First-principles data

formula  theory  remark  activation barrier from the adsorbed reactant [eV]
reaction Ru(C2H5)Cp(CO)* → Ru(C2H5)(CO)* + (Cp)* on Ru(10-11)  optB88-vdW//rev-vdW-DF2  the same calculation in rev-vdW-DF2 missed its lab check; a bond is so stretched that an adsorbate may be little more than its pieces; the barrier may be far too high, as the path may not begin at the reactant's lowest pose; the path may not begin at the reactant's pose  0.95